compound & theory & remark & spacing [Å] \\
\hline
CuZn(110) on AlF3(01−12) (rhombohedral trifluoride structure) & r2SCAN+rVV10 & - & 2.23 \\
RuAl(110)/NbO(110) (niobium monoxide type) & r2SCAN+rVV10 & - & 1.95 \\
In(101)/Pd$_{2}$Si(11$\bar{2}$1) (Fe2P type) & r2SCAN+rVV10 & - & 2.03 \\
Ni(111)/SnO$_{2}$(110) (rutile type) & r2SCAN+rVV10 & - & 1.56 \\
In(101)/LiNbO$_{3}$(11$\bar{2}$0) (lithium niobate type) & r2SCAN+rVV10 & - & 2.37 \\
Au(111)/MgGa$_{2}$O$_{4}$(001) (spinel type) & r2SCAN+rVV10 & - & 2.61 \\
Au(001)/AlF$_{3}$(01$\bar{1}$2) (rhombohedral trifluoride type) & r2SCAN+rVV10 & - & 2.00 \\
Mo(110)/LiGaO$_{2}$(010) (β-NaFeO2 type) & r2SCAN+rVV10 & the interface didn't stay intact & 1.23 \\
Au(111)/Si$_{3}$N$_{4}$(10$\bar{1}$0) (α-silicon nitride structure) & r2SCAN+rVV10 & - & 2.14 \\
Ca(111)/Y$_{2}$Si$_{2}$O$_{7}$(111) (thortveitite type) & r2SCAN+rVV10 & - & 0.96 \\
Cu(111)/ZnWO$_{4}$(010) (wolframite type) & r2SCAN+rVV10 & - & 2.10 \\
Pt$_{3}$Sn(111)/Sc$_{2}$Si$_{2}$O$_{7}$(111) (thortveitite type) & r2SCAN+rVV10 & - & 2.33 \\
Au(001) on Bi2O3(010) (bismite structure) & r2SCAN+rVV10 & - & 2.34 \\
Cu(111)/BaO(001) (rock salt type) & r2SCAN+rVV10 & - & 2.56 \\
Ni(001)/CoSi(001) (FeSi type) & r2SCAN+rVV10 & - & 1.66 \\
Sn(100)/Sn-terminated SrSnO$_{3}$(010) (orthorhombic perovskite type) & r2SCAN+rVV10 & - & 2.18 \\
TiN(001)/Zr-terminated CaZrO$_{3}$(010) (orthorhombic perovskite type) & r2SCAN+rVV10 & - & 2.11 \\
TiN(001)/B-terminated MgB$_{2}$(0001) (aluminium diboride type) & r2SCAN+rVV10 & - & 2.23 \\
Cu(111) on TiO2-ended SrTiO3(001) (cubic perovskite structure) & r2SCAN+rVV10 & - & 2.28 \\
Zr(0001)/SnO$_{2}$(110) (rutile type) & r2SCAN+rVV10 & - & 1.28 \\
Pt(001)/TeO$_{2}$(101) (paratellurite type) & r2SCAN+rVV10 & - & 2.03 \\
Ir(111) on C-ended WC(0001) (tungsten carbide structure) & r2SCAN+rVV10 & - & 1.45 \\
Ir(111)/ZnO(10$\bar{1}$0) (wurtzite type) & r2SCAN+rVV10 & - & 2.18 \\
Pd(111)/SrO-terminated SrTiO$_{3}$(001) (cubic perovskite type) & r2SCAN+rVV10 & - & 2.49 \\
Cu(111)/BaO-terminated BaSnO$_{3}$(001) (cubic perovskite type) & r2SCAN+rVV10 & - & 2.50 \\
CuZn(110)/HfC(110) (rock salt type) & r2SCAN+rVV10 & - & 2.04 \\
Re(0001) on InTaO4(−111) (wolframite structure) & r2SCAN+rVV10 & - & 1.78 \\
TiN(001)/Y$_{2}$Si$_{2}$O$_{7}$(110) (thortveitite type) & r2SCAN+rVV10 & - & 2.11 \\
TiAl(101)/Sr-terminated SrZrO$_{3}$(101) (orthorhombic perovskite type) & r2SCAN+rVV10 & - & 2.46 \\
Pt(111)/BaO-terminated BaZrO$_{3}$(001) (cubic perovskite type) & r2SCAN+rVV10 & - & 2.52 \\
Ru(0001)/BaO-terminated BaSnO$_{3}$(001) (cubic perovskite type) & r2SCAN+rVV10 & - & 2.53 \\
Ga(010) on TiO2-ended SrTiO3(001) (cubic perovskite structure) & r2SCAN+rVV10 & - & 1.76 \\